First-principles data

Formula & Space group & System & Theory & Remark & Result \\
\hline
tetragonal Ca2SrBa9 & #123 & neutral Ba monovacancy (next to 4 Ba and 4 Ca), supercell of 24 atoms & DFT-r2SCAN & - & electronic density of states near the Fermi level (within about 0.4 eV) 1.484 states/eV per atom \\
tetragonal MnCaSb2 & #129 & - & TASK & not the ground state; doubtful & electronic density of states near the Fermi level (within about 0.4 eV) 0.270 states/eV per atom \\
tetragonal Sc4Mg5Ca & #123 & - & HSE12s & - & electronic density of states near the Fermi level (within about 0.4 eV) 0.771 states/eV per atom \\
rhombohedral NiTeS2 & #166 & - & r2SCAN+SOC & - & electronic density of states near the Fermi level (within about 0.4 eV) 0.700 states/eV per atom \\
monoclinic ZrTaS4 & #10 & P at the S position (next to 2 Ta and 1 Zr), 1 in every 16 substituted & optB88-vdW & doubtful: the average over energy may be far from the value at the Fermi level itself, and can even change the other way & electronic density of states near the Fermi level (within about 0.4 eV) 0.361 states/eV per atom \\
orthorhombic Ga2Sc5Si & #69 & neutral Ga-on-Si antisite defect, supercell of 32 atoms & DFT-PBEsol & doubtful: it relaxed to a cell whose proportions differ from the given one's by over 8% & electronic density of states near the Fermi level (within about 0.4 eV) 1.116 states/eV per atom \\
tetragonal Ni6CoTi & #123 & - & DFT-r2SCAN & - & electronic density of states near the Fermi level (within about 0.4 eV) 0.819 states/eV per atom; spin polarization around the Fermi energy -67.50 %; largest on-site spin moment 2.166 Bohr magnetons \\
monoclinic InHf2 & #11 & - & DFT-PBEsol & doubtful: it relaxed to a cell whose proportions differ from the given one's by over 8% & electronic density of states near the Fermi level (within about 0.4 eV) 0.778 states/eV per atom; isotropic shear modulus μ (Hill approximation) 50.28 GPa; aggregate Young's modulus Y (VRH) 131.3 GPa; VRH Poisson's ratio 0.305; longitudinal sound velocity vl (polycrystalline) 3.812 km s⁻¹; vt (polycrystal) 2.018 km s⁻¹ \\